When the surface step Al(C$_2$H$_5$)$_3$F* + ZrF$_3$* → Al(C$_2$H$_5$)$_2$F* + Zr(C$_2$H$_5$)F$_3$* at the Al-terminated (110) facet of D0_23-type ZrAl$_3$ is calculated with harmonic transition-state theory on rev-vdW-DF2 (remark: this method missed its lab check on barriers; the path's real top is probably higher; only an estimate, as no saddle converged), the log10 of the forward rate constant in s⁻¹ (200 °C, per site at unit coverages) is 10.8, the log10 of the forward rate constant in s⁻¹ (300 °C, per site at unit coverages) is 11.1, the log10 of the forward rate constant in s⁻¹ (400 °C, per site at unit coverages) is 11.4 and the log10 of the backward rate constant in s⁻¹ (300 °C, per site at unit coverages) is 4.3.
We ran harmonic transition-state theory on r2SCAN+rVV10//rev-vdW-DF2 on the reaction Ir(acac)(CO)2* + O* → Ir(acac)(CO)* + CO2* on Ir(100) (acac: acetylacetonate) (remark: the same calculation in rev-vdW-DF2 missed its lab check on barriers; only an estimate, as no saddle converged) and found that its log10 of the forward rate constant in s⁻¹ (200 °C, per site at unit coverages) is -0.1, its log10 of the forward rate constant in s⁻¹ (300 °C, per site at unit coverages) is 2.1, its log10 of the forward rate constant in s⁻¹ (400 °C, per site at unit coverages) is 3.6 and its log10 of the backward rate constant in s⁻¹ (300 °C, per site at unit coverages) is 3.3.
We ran harmonic transition-state theory on r2SCAN+rVV10//rev-vdW-DF2 on EtCp(ads) → cyclo[C(CHCH$_3$)CHCHCHCH](ads) + H(ads) on Rh(100) (remark: the same calculation in rev-vdW-DF2 missed its lab check on barriers) and found that its log10 of the forward rate constant in s⁻¹ (200 °C) is 11.7, its log10 of the forward rate constant in s⁻¹ (300 °C) is 11.8, its log10 of the forward rate constant in s⁻¹ (400 °C) is 11.8 and its log10 of the backward rate constant in s⁻¹ (300 °C, per site at unit coverages) is 6.1.
When cleavage of hydrogen from surface-bound CH$_3$CHCHC, with CH$_3$CCHC and H both staying adsorbed, on Ni$_2$Al$_3$(10$\bar{1}$1) terminated by aluminum is calculated with harmonic transition-state theory on rev-vdW-DF2 (remark: this method missed its lab check on barriers), the log10 of the forward rate constant in s⁻¹ (200 °C) is 3.9, the log10 of the forward rate constant in s⁻¹ (300 °C) is 5.3, the log10 of the forward rate constant in s⁻¹ (400 °C) is 6.4 and the log10 of the backward rate constant in s⁻¹ (300 °C, per site at unit coverages) is 4.1.
When TiF* + H* → Ti* + HF* on Ti$_5$Si$_3$(0001) (mixed Si/Ti termination) is calculated with harmonic transition-state theory on RPBE//rev-vdW-DF2 (remark: the program warned about an electronic state), the log10 of the forward rate constant in s⁻¹ (200 °C, per site at unit coverages) is -17.5, the log10 of the forward rate constant in s⁻¹ (300 °C, per site at unit coverages) is -12.0, the log10 of the forward rate constant in s⁻¹ (400 °C, per site at unit coverages) is -8.1 and the log10 of the backward rate constant in s⁻¹ (300 °C, per site at unit coverages) is 12.8.
We ran harmonic transition-state theory on RPBE//rev-vdW-DF2 on splitting of Ru(CO)$_4$* into Ru(CO)$_3$* and CO* on the (0001) face of ruthenium with preadsorbed hydrogen at 9.8 × 10¹⁴ cm⁻² (1.02 nm² cell) (remark: a ligand is bound by another atom than usual; it may split as it lands; may be too fast, as any rise to the separated fragments isn't counted) and found that its log10 of the forward rate constant in s⁻¹ (200 °C) is 12.7, its log10 of the forward rate constant in s⁻¹ (300 °C) is 12.8 and its log10 of the forward rate constant in s⁻¹ (400 °C) is 12.9.
We ran harmonic transition-state theory on optB88-vdW//rev-vdW-DF2 on HfF$_3$(ads) → HfF$_2$(ads) + F(ads) on HfN(100) with mixed Hf/N termination (remark: the same calculation in rev-vdW-DF2 missed its lab check on barriers) and found that its log10 of the forward rate constant in s⁻¹ (200 °C) is 1.7, its log10 of the forward rate constant in s⁻¹ (300 °C) is 3.6, its log10 of the forward rate constant in s⁻¹ (400 °C) is 4.8 and its log10 of the backward rate constant in s⁻¹ (300 °C, per site at unit coverages) is 5.4.
When the reaction Si3H8* → SiH3SiH2* + SiH3* on Si-terminated CoSi2(111) precovered with 3.4 (EtCp) per nm² (1.49 nm² cell) is calculated with harmonic transition-state theory on rev-vdW-DF2 (remark: this method missed its lab check on clean surfaces' barriers; the layer has a lower arrangement that the search missed; only an estimate, as no saddle converged), the log10 of the forward rate constant in s⁻¹ (200 °C) is -18.5, the log10 of the forward rate constant in s⁻¹ (300 °C) is -12.8, the log10 of the forward rate constant in s⁻¹ (400 °C) is -8.9 and the log10 of the reaction probability per collision from the gas (300 °C, if the layer doesn't block it) is -25.7.
We ran harmonic transition-state theory on r2SCAN+rVV10//rev-vdW-DF2 on H$_2$O* + Cl* → HCl* + OH* on Mo(110) (5.3 Cl/nm² precoverage) (1.12 nm² cell) (remark: the same calculation in rev-vdW-DF2 missed its lab check on clean surfaces' barriers; the layer rearranges into a higher form than its reference, and a lower one may exist; the saddle has no imaginary mode on a rigid slab) and found that its log10 of the forward rate constant in s⁻¹ (200 °C, per site at unit coverages) is 1.3, its log10 of the forward rate constant in s⁻¹ (300 °C, per site at unit coverages) is 3.3 and its log10 of the forward rate constant in s⁻¹ (400 °C, per site at unit coverages) is 4.8.
We ran harmonic transition-state theory on rev-vdW-DF2 on the surface reaction Al(CH$_3$)I* → Al(CH$_3$)* + I* over θ-CuAl$_2$(101) (Al/Cu termination) (remark: this method missed its lab check on barriers) and found that its log10 of the forward rate constant in s⁻¹ (200 °C) is 10.4, its log10 of the forward rate constant in s⁻¹ (300 °C) is 10.8, its log10 of the forward rate constant in s⁻¹ (400 °C) is 11.1 and its log10 of the backward rate constant in s⁻¹ (300 °C, per site at unit coverages) is 9.3.
We ran harmonic transition-state theory on rev-vdW-DF2 on the reaction Mo(N(CH3)2)2* + H* → Mo(N(CH3)2)* + HN(CH3)2* on Mo/Si-terminated tetragonal MoSi2(110) (remark: this method missed its lab check on barriers; the saddle is only one stage's, and another may be higher; DFT didn't follow the whole path) and found that its log10 of the forward rate constant in s⁻¹ (200 °C, per site at unit coverages) is -2.3, its log10 of the forward rate constant in s⁻¹ (300 °C, per site at unit coverages) is 0.4, its log10 of the forward rate constant in s⁻¹ (400 °C, per site at unit coverages) is 2.3 and its log10 of the backward rate constant in s⁻¹ (300 °C, per site at unit coverages) is 6.9.
We ran harmonic transition-state theory on rev-vdW-DF2 on the reaction Co(iPr-amd)2* → Co(CH3CH(CH2)NC(CH3)NCH(CH3)CH3)(iPr-amd)* + H* on Co/Si-terminated CoSi(100) precovered with 20.5 Co per nm² (1.56 nm² cell, iPr-amd: N,N'-diisopropylacetamidinate) (remark: this method missed its lab check on clean surfaces' barriers; may be too fast, as any rise to the separated fragments isn't counted) and found that its log10 of the forward rate constant in s⁻¹ (200 °C) is 7.0, its log10 of the forward rate constant in s⁻¹ (300 °C) is 8.0, its log10 of the forward rate constant in s⁻¹ (400 °C) is 8.7 and its log10 of the reaction probability per collision from the gas (300 °C) is 0.0.